{"compound": "CoAu₃", "space_group": "Pm3̄m, cubic", "method": "LAK", "remark": "not the ground state; doubtful: it includes the strain energy of another functional's geometry", "energy of mixing from Au and Co in the Fm-3m structure [meV/atom]": 152.9}